With DD-r2SCAN, we obtain for the vacancy-tungsten pair (Va_Hf–W_Hf) in monoclinic hafnium(IV) oxide (space group P21/c, no. 14) (total spin moment of 2 μB in the +2 charge state and 1 μB in the +1 charge state) (remark: the same atoms are lower as another defect; the pair isn't bound at some charges; the host also self-traps holes; such barriers missed their lab check, and real ones can be far lower) an E_b,p (classical, CC diagram, q = +1 before capture) of 0.00 eV and a nonradiative hole capture barrier in the Marcus approximation, charge state +1 before capture of 0.00 eV.

Calculations on Zn on Ti's site in anatase TiO2 (space group I41/amd) (net spin 1 μB at charge +1 and 0 μB at charge 0) with HSE06 (remark: the same atoms are lower as another defect; such barriers missed their lab check, and real ones can be far lower) yield a classical thermal barrier for electron capture from the 1D configuration-coordinate model, starting charge state +1 of 0.30 eV.

Calculations on the vacancy-chlorine pair (Va_Si–Cl_C) in 4H-carborundum (C_h–Si_k site pair, total magnetization 1 μ_B (q = 0) and 0 μ_B (q = -1)) with r²SCAN (remark: from an extrapolated curve; such barriers missed their lab check, and real ones can be far lower) yield an E_b,p (classical, CC diagram, q = -1 before capture) of 2.32 eV.

With r²SCAN, we obtain for a substitutional silver impurity at the aluminum site in α-aluminum(III) oxide (total spin moment of 0 μB in the +2 charge state and 1 μB in the +1 charge state) (remark: the carrier changes its orbital on the way; such barriers missed their lab check, and real ones can be far lower) an E_b,p (classical, CC diagram, q = +1 before capture) of 0.07 eV and a nonradiative hole capture barrier in the Marcus approximation, charge state +1 before capture of 0.07 eV.

With DD-r2SCAN, we obtain for a substitutional vanadium impurity at the yttrium site in cubic yttrium sesquioxide (space group Ia-3, no. 206) (on Y bonded to 6 O at 2.28 Å on average, magnetization 1 μB per cell at charge +1 and 2 μB per cell at charge 0) (remark: a real capture probably passes through an excited state; the carrier changes its orbital on the way; from an extrapolated curve; such barriers missed their lab check, and real ones can be far lower) a classical thermal barrier for electron capture from the 1D configuration-coordinate model, starting charge state +1 of 1.29 eV.

Calculations on Fe on Ga's site next to a vacancy of N in wurtzite GaN (space group P63mc) (net spin 4 μB at charge +2 and 5 μB at charge +1) with HSE06 (remark: from an extrapolated curve; such barriers missed their lab check, and real ones can be far lower) yield a classical thermal barrier for electron capture from the 1D configuration-coordinate model, starting charge state +2 of 0.52 eV.

With HISS, we obtain for a vacancy of O next to a vacancy of Zr in HfZrO4 (space group Pc) (on the O site with 2 Hf + 1 Zr neighbours at a mean 2.11 Å, net spin 0 μB at charge +2 and 1 μB at charge +1, in a metastable form at charge +2) (remark: a lower electronic state was found; one vibration describes it poorly; the host also self-traps holes; such barriers missed their lab check, and real ones can be far lower) an E_b,p (classical, CC diagram, q = +1 before capture) of 0.45 eV and a nonradiative hole capture barrier in the Marcus approximation, charge state +1 before capture of 0.35 eV.

Calculations on the hafnium-fluorine pair (Hf_Si–F_O) in low quartz (silicon(IV) oxide) (spin-polarized, total moment 0 μB at charge state +1 and 1 μB at charge state 0, not the lowest-energy structure but a metastable one at charge state 0) with HSE06 (remark: it has rearranged away from the named sites; one charge is never the lowest (negative U); the carrier changes its orbital on the way; one vibration describes it poorly; from an extrapolated curve; such barriers missed their lab check, and real ones can be far lower) yield a classical thermal barrier for electron capture from the 1D configuration-coordinate model, starting charge state +1 of 0.02 eV and a Marcus barrier for electron capture in charge state +1 of 0.01 eV.